DFT results

amorphous SiO2 with 4.1 OH per nm², reaction O-H* + SiMe3(OEt) → O-SiMe3* + EtOH (first ligand exchange), 1.45 nm² cell
functional: transition-state theory on HSE06-D3(BJ)//r²SCAN+rVV10
remark: r2SCAN+rVV10 missed its lab check on barriers; one patch of a glass that a learned potential made
lg(k/s⁻¹), adsorbed state → TS, at 100 °C: -7.0
lg(k/s⁻¹), adsorbed state → TS, at 200 °C: -3.1
lg(k/s⁻¹), adsorbed state → TS, at 300 °C: -0.5
lg(k/s⁻¹), adsorbed state → TS, at 400 °C: 1.3

Si(111), with one H on each top Si atom, etch step (*Si)3SiH + HF(g) + HF(g) → (*Si)3SiF + HF(g) + H2(g) (HF replacing H, with a second HF as the proton's relay), 1.15 nm² cell
functional: transition-state theory on rev-vdW-DF2//r²SCAN+rVV10
remark: r2SCAN+rVV10 missed its lab check on barriers
log10 of the rate coefficient in s⁻¹ for crossing the activation barrier from the adsorbed state, 25 °C: -6.5
log10 of the rate coefficient in s⁻¹ for crossing the activation barrier from the adsorbed state, 250 °C: 1.0
log10 of the rate coefficient in s⁻¹ for crossing the activation barrier from the adsorbed state, 600 °C: 4.9

2×1-reconstructed Si(001), otherwise H-terminated, reaction CH3* + H* → CH4(g) (recombinative desorption) at the two atoms of one dimer (Si-CH3 and Ge-H), 2.36 nm² cell
functional: transition-state theory on ωB97M-V//r²SCAN+rVV10 with a CCSD(T) cluster correction
remark: r2SCAN+rVV10 missed its lab check on barriers; a higher saddle may lie on the way; other bonds change too; the surface rearranged as it relaxed
lg(k/s⁻¹) at 400 °C: -7.3
lg(k/s⁻¹) at 600 °C: -2.5
lg(k/s⁻¹) at 800 °C: 0.5
lg(k/s⁻¹) at 1000 °C: 2.5